Simulation summary

When Lu$_2$PtAl$_3$ (space group R$\bar{3}$m) (in the unit cell of La$_2$PtAl$_3$) is calculated with DFT (LDA), the density of states within about 0.2 eV of the Fermi level is 0.612 states/eV per atom.